First-principles data

PBEsol run on Zn3SeTe2 (#156) finished: lowest ω_opt(Γ) (< 0 if imaginary) = 36.68 cm^-1
LDA run on MgSnN2 (R3m) finished: lowest ω_opt(Γ) (< 0 if imaginary) = 120.3 cm^-1